DFT results

When LaZr2CrN4 (P2_1/m) is calculated with DFT (r2SCAN), the lattice parameter a is 3.302 Å, the b is 11.09 Å and the c-axis length is 5.873 Å. We ran DFT (r2SCAN) on Sn_Al in RuNiGaAl (Pmmm) (1 in every 8 substituted) and found that its lattice parameter a is 3.039 Å, its b is 4.117 Å, its c-axis length is 4.109 Å, its average distance from the impurity site to the 8 nearest atoms is 2.602 Å and its volume change per atom is 1.903 %. When Bi_Sb (3-fold site) in BaSb3 (C2/m) (1 in every 24 substituted) is calculated with DFT (r2SCAN), the lattice parameter a is 10.93 Å, the b is 8.655 Å, the c-axis length is 6.570 Å, the average distance from the impurity site to the 3 nearest atoms is 2.946 Å and the volume change per atom is 0.289 %. When In_Ge in SnGe2SiO8 (P2/m) (1 in every 8 substituted) is calculated with DFT (r2SCAN), the lattice parameter a is 4.447 Å, the b is 2.939 Å, the c-axis length is 9.015 Å, the average distance from the impurity site to the 6 nearest atoms is 2.092 Å and the volume change per atom is 2.520 %. When Pb_Al in BaPd2Al (R-3m) (1 in every 8 substituted) is calculated with DFT (r2SCAN), the lattice parameter a is 4.438 Å, the c-axis length is 17.04 Å, the average distance from the impurity site to the 6 nearest atoms is 2.726 Å and the volume change per atom is 1.921 %. We ran DFT (r2SCAN) on Sc_Ga in V2GaC MAX phase (1 in every 8 substituted) and found that its lattice parameter a is 2.911 Å, its c-axis length is 13.04 Å, its average distance from the impurity site to the 12 nearest atoms is 2.862 Å and its volume change per atom is 1.655 %. When Cd_In (6-fold site) in Ba2In2O5 (Pmm2) (x_Cd = 25%) is calculated with DFT (r2SCAN), the lattice parameter a is 4.098 Å, the b is 8.792 Å, the c-axis length is 4.214 Å, the average distance from the impurity site to the 6 nearest atoms is 2.228 Å and the volume change per atom is 0.454 %. When Ag2AlBS4 (C2) is calculated with hybrid DFT (HSE06), the lattice parameter a is 7.907 Å, the b is 9.549 Å, the c-axis length is 5.591 Å, the D_calc is 4.248 g/cm3, the average nearest-neighbor distance ⟨dNN⟩ is 2.134 Å and the mean bond length at the Al site for 4-fold coordination is 2.264 Å. When Cd_Mg (14-fold site) in Mg4Sc5Al (P4/mmm) (1 in every 16 substituted) is calculated with DFT (r2SCAN), the lattice parameter a is 3.529 Å, the c-axis length is 17.90 Å, the average distance from the impurity site to the 14 nearest atoms is 3.278 Å and the volume change per atom is -0.398 %. When Na2LaTlI6 (R3) is calculated with DFT (r2SCAN), the lattice parameter a is 8.180 Å and the c-axis length is 22.48 Å. When Se substituting for O in rutile SnO2 (P42/mnm) (3.12% Se) is calculated with hybrid DFT (HSE06), the lattice parameter a is 4.814 Å, the c-axis length is 3.205 Å, the average distance from the impurity site to the 3 nearest atoms is 2.427 Å and the volume change per atom is 2.986 %. We ran DFT (r2SCAN) on Al_Si in W2Si (Fddd) (1 in every 12 substituted) and found that its lattice parameter a is 4.865 Å, its b is 8.467 Å, its c-axis length is 16.86 Å, its average distance from the impurity site to the 10 nearest atoms is 2.546 Å and its volume change per atom is 0.448 %. We ran r2SCAN+D3(BJ) on Se_Cl (site 1 of 3) in ordered RuCl2.5Br0.5 (Amm2) (1 in every 20 substituted) and found that its lattice parameter a is 5.661 Å, its b is 10.55 Å, its c-axis length is 6.211 Å, its average distance from the impurity site to the 2 nearest atoms is 2.333 Å and its volume change per atom is -0.051 %. We ran DFT (r2SCAN) on MgZn2S3 (Cm) and found that its lattice parameter a is 6.710 Å, its b is 11.62 Å and its c-axis length is 3.866 Å. When Pb_Na (site 2 of 2) in Na2TaBiO6 (R3) (1 in every 8 substituted) is calculated with DFT (r2SCAN), the lattice parameter a is 5.639 Å, the average distance from the impurity site to the 3 nearest atoms is 2.469 Å and the volume change per atom is 3.322 %. When In_Hg (site 3 of 3) in ordered Hg0.75Zn0.25Te (R3m) (1 in every 12 substituted) is calculated with DFT (r2SCAN), the lattice parameter a is 4.569 Å, the c-axis length is 45.22 Å, the average distance from the impurity site to the 4 nearest atoms is 2.845 Å and the volume change per atom is 0.964 %.